Computed values

Compound; System; Method; Remark; Vertical electron detachment energy of the anion [eV]
gaseous Zr(SH)2; name: bis(sulfanyl)zirconium; B2GP-PLYP-D3(BJ)//ωB97X-D3(BJ); not checked against measurements; 1.52